Simulation summary

At the HSE06 level, a N-on-O substitution (site 1 of 3) in O3 Si1 Zn1 (space group #160) (4.76% N doping) shows an a of 3.131 angstrom, a c of 16.66 angstrom, an average distance from the dopant site to its 3 nearest neighbors of 1.820 angstrom and a volumetric strain based on volume per atom of 0.253 %.
According to HSE06, neutral Pt on the As site in As1 Ca1 Pt1 (space group #187) (vs. pure elements, 24 atoms/cell) (remark: doubtful: it includes the strain energy of another functional's geometry) has a ΔE_f of 1.72 eV.
According to HISS, a (001)-oriented N1 Sr1 surface (space group #12) (19.9-Å-thick slab) (remark: doubtful: it includes the strain energy of another functional's geometry) has a surface formation energy of 0.53 J m⁻².
According to TASK, a Pd-on-Cd substitution in stannite Cu2CdSiTe4 (space group #121) (1-in-4 replacement) has a computed largest energy gap near the Fermi level of 0.938 eV and a computed energy separation between the highest filled and lowest empty states of 0.000 eV.
At the HSE06 level, the (11-20) surface of ZnAlPS (space group R3m) (17.2 Å film) shows a surface formation energy of 0.73 J m⁻².
At the PBEsol level, the (010) surface of KNa2P (space group Pmmn) (6.4 Å film) shows an electron affinity of 2.28 eV.
According to PBEsol, a neutral Sc vacancy defect in B8 Sc1 V3 (space group #191) (vs. pure elements, 48 atoms/cell) has a ΔE_f of 4.73 eV.
At the HSE06 level, a (110)-oriented Ba9 Ga4 surface (space group #87) (9.4-Å-thick slab) shows a computed band-gap energy of 0.00 eV.
At the HSE06 level, a (001)-oriented Ba1 Hf1 Se3 surface (space group #63) (10.4-Å-thick slab) shows an electron affinity of 3.24 eV.
At the MS-PBEl level, Si substituting for Ge (5-fold site) in LaCuNiGe2 (space group Cmme) (1 in 12) (remark: doubtful: it includes the strain energy of another functional's geometry) shows a ΔE_sub of 0.20 eV.
At the r2SCAN+rVV10+SOC level, a Ga-on-Sn substitution (site 1 of 2) in Hf1 Pt2 S10 Sn2 (space group #156) (1-in-6 replacement) shows a ΔE_sub of 0.54 eV.
At the HSE06 level, Al4 Ga1 In1 Sb6 (space group #1) shows a computed largest energy gap near the Fermi level of 1.215 eV and a computed energy separation between the highest filled and lowest empty states of 1.215 eV.
At the PBEsol level, a neutral O vacancy defect (5-fold site) in O5 Pb1 Sr4 (space group #79) (periodic cell with 40 atoms) shows a computed largest energy gap near the Fermi level of 1.278 eV and a computed energy separation between the highest filled and lowest empty states of 1.278 eV.
According to MACE-MPA-0 (machine-learned potential), a neutral Sn vacancy defect in O1 Sc3 Sn1 (space group #221) (vs. pure elements, 35 atoms/cell) has a ΔE_f of 3.39 eV.
At the SevenNet-l3i5 (machine-learned potential) level, the (10-10) surface of IrCu3 (space group P63/mmc) (9.0 Å film) shows a surface formation energy of 1.16 J m⁻².
According to PBEsol+D3(BJ), a (110)-oriented B2 N1 P1 surface (space group #26) (7.5-Å-thick slab) has an electron affinity of 4.17 eV.
At the PBEsol level, a (110)-oriented Mo1 Ru3 Si2 surface (space group #123) (8.1-Å-thick slab) shows a work function Φ of 4.85 eV.
At the HSE06 level, ordered Sr0.25Ca0.75SnO3 (space group #6) shows a computed largest energy gap near the Fermi level of 3.976 eV and a computed energy separation between the highest filled and lowest empty states of 3.976 eV.
At the HSE06 level, Mg2Zn8Se8TeS (space group C2) shows a heat of formation of -0.95 eV atom⁻¹.
According to HSE06, a neutral P vacancy in Ga6P2As3Sb (space group Pmm2) (24-atom cell) has a computed energy separation between the highest filled and lowest empty states of 0.000 eV.
At the HSE06 level, the (100) surface of Mg2SnSiP4 (space group I-4) (5.8 Å film) shows an ionisation energy of 5.25 eV.
According to PET-OMat-S (machine-learned potential), a (10-10)-oriented Au3 Cu2 Zn3 surface (space group #189) (6.0-Å-thick slab) has a surface formation energy of 0.88 J m⁻².
According to OFR2, Ir4 Ru1 Y5 (space group #123) (remark: doubtful) has a DOS within ~0.2 eV of E_F of 0.514 states/eV per atom.
At the optB88-vdW level, Mo1 Nb1 S1 Se3 (space group #25) shows a DOS within ~0.4 eV of E_F of 0.518 states/eV per atom.
At the r2SCAN+D3(BJ)-ATM level, a two-dimensional (2D) nanosheet of As1 S2 (space group #5) (2 ML) shows a direction-averaged hole mass m_h (harmonic mean) of 0.494 mₑ.
At the HSE06 level, Cu1 Ir4 Pd3 (space group #21) shows a computed band-gap energy of 0.00 eV.
According to HSE06, a (110)-oriented ordered YIn0.2Al0.8 surface (space group #123) (5.1-Å-thick slab) has a DOS within ~0.2 eV of E_F of 0.579 states/eV per atom.
At the PBEsol level, a (100)-oriented Bi2 Co1 Hf4 surface (space group #140) (10.9-Å-thick slab) shows a surface formation energy of 1.42 J m⁻².
According to r2SCAN+rVV10, Al1 Cr1 Mn2 (space group #123) (remark: doubtful) has a heat of formation of -0.16 eV atom⁻¹.
According to optB88-vdW, a (001)-oriented Pd8 Pt2 Sn1 surface (space group #12) (17.8-Å-thick slab) has a work function Φ of 4.99 eV.
According to HSE06, a S-on-O substitution (site 3 of 3) in Gd2 Ge2 O7 (space group #12) (1-in-21 replacement) (remark: doubtful: it includes the strain energy of another functional's geometry) has a ΔE_sub of 2.79 eV.
According to PBEsol, the (100) surface of Co2Pd6Ni (space group Fmmm) (5.7 Å film) has a mean nearest-neighbor separation of 2.509 angstrom, a film thickness t from the outermost nuclear positions of 3.865 angstrom and a shortest interatomic distance of 2.474 angstrom.